First-principles data

We ran PBEsol on ScZnGaO4 in R3m and found that its volume is 12 Å³ per atom.
We ran PBE on ScHfRu2 in P4/mmm and found that its volume is 17 Å³ per atom.